| Formula | Space group | Theory | Volume per atom [Å³/atom] |
|---|---|---|---|
| La2YTi3O9 | P-3m1, No. 164 | PET-OMat-S (machine-learned potential) | 12 |